formula	symmetry	functional	result
Mg3ZnSe4	Cm	r²SCAN	volume 25 Å³/atom
YAg2	I4/mmm	LDA	density of states within about 0.4 eV of the Fermi level 0.395 states/eV per atom